Simulation summary

* α-cristobalite SiO₂ cut along the (101) plane and hydroxylated to 4.9 Q³ Si–OH groups per nm², etch step (*O)3Si(SH) + HCl(g) → (*O)2SiCl(SH) + *OH (HCl breaking the Si-O back bond), lateral cell size: 1.63 nm²: transition-state theory on HSE06-D3(BJ)//r²SCAN+rVV10 with a ωB97M-V cluster correction (remark: r2SCAN+rVV10 missed its lab check on barriers) log10 of the rate of crossing the barrier in s⁻¹ (from the gas at 1 Torr, per free site, 25 °C) -23.3, log10 of the rate of crossing the barrier in s⁻¹ (from the gas at 1 Torr, per free site, 250 °C) -12.3, log10 of the rate of crossing the barrier in s⁻¹ (from the gas at 1 Torr, per free site, 600 °C) -6.3, log10 of the rate constant of crossing the barrier in s⁻¹ (from the adsorbed state, 25 °C) -19.7, log10 of the rate constant of crossing the barrier in s⁻¹ (from the adsorbed state, 250 °C) -5.8, log10 of the rate constant of crossing the barrier in s⁻¹ (from the adsorbed state, 600 °C) 1.5
* AlF₃ (amorphous), ligand transfer F* + SiCl4 → Cl* + SiFCl3, which hands Cl to a top Al atom (originally bonded to 5 F), in-plane supercell area: 1.39 nm2: transition-state theory on HSE06-D3(BJ)//r²SCAN+rVV10 (remark: r2SCAN+rVV10 missed its lab check on barriers; a higher saddle may lie on the way; one site of one small amorphous model; the barrier may be largely the molecule's release from another site) log10 of the rate of crossing the barrier in s⁻¹ (from the gas at 1 Torr, per free site, 150 °C) -5.2, log10 of the rate of crossing the barrier in s⁻¹ (from the gas at 1 Torr, per free site, 250 °C) -4.1, log10 of the rate of crossing the barrier in s⁻¹ (from the gas at 1 Torr, per free site, 350 °C) -3.3, log10 of the rate constant of crossing the barrier in s⁻¹ (from the adsorbed state, 150 °C) -2.0, log10 of the rate constant of crossing the barrier in s⁻¹ (from the adsorbed state, 250 °C) 0.6, log10 of the rate constant of crossing the barrier in s⁻¹ (from the adsorbed state, 350 °C) 2.4